First-principles data

With RPBE, we obtain for η-Nb3Cr3C (compare: mixture) a RPBE equilibrium volume of 13.93 Å^3/atom and a formation energy computed using the RPBE functional of -0.195 eV atom⁻¹.